Simulation summary

rhombohedral ordered ZnS$_{0.5}$Se$_{0.5}$(11-20) surface in R3m, film 3.9 angstroms in thickness
functional: HSE06@PBE
EA: 3.11 eV

wurtzite AlN(10-10) surface, film 16.2 angstroms in thickness
functional: HSE06@PBE
EA: 2.50 eV
experiment: AlN (P63mc): electron affinity = 1.9 eV

CaF$_2$, thin (010)-oriented layer, thickness ~7 Å, Cl replacing the outermost F atoms
functional: DFT-PBEsol
EA: 2.02 eV

ferroelectric LiTaO$_3$(11-20) surface in R3c, film 7.7 angstroms in thickness
functional: DFT-PBEsol
EA: 3.97 eV

monoclinic ZrO$_2$(001) surface in P2$_1$/c, film 10.4 angstroms in thickness
functional: DFT (LDA)
EA: 4.01 eV
experiment: ZrO2 (phase not stated): electron affinity = 2.07 eV

CdZnTe2 in R3m, (11-20) surface, 6.8 Å film
functional: PBEsol+D3(BJ)
EA: 3.80 eV

trigonal MgBeO$_2$(11-20) surface in P3m1, film 13.5 angstroms in thickness
functional: DFT-PBE
EA: 1.73 eV

trigonal MgCd$_3$Se$_2$Te$_2$(11-20) surface in P3m1, film 6.8 angstroms in thickness
functional: DFT-PBEsol
EA: 3.84 eV